Task: estimate the HISS + transition-state theory with a kT/h prefactor result for a Si dangling bond (backed by two Si and one Ge, a model of the Pb1 centre) near the interface of SiO2 on strained Si0.75Ge0.25(001), lattice-matched in-plane to Si (1.0 Å into the Si0.75Ge0.25 from interface 1, total charge 0, reaction: Si-F → bare Si + F in a nearby bond) (remark: one path at one site in one model; the bonds that change differ from those named; not checked against measurements).
Answer: log10 of the forward rate per second (at 125 °C) -18.0, log10 of the forward rate per second (at 400 °C) -5.1, log10 of the reverse rate per second (at 125 °C) 8.4 and log10 of the reverse rate per second (at 400 °C) 10.5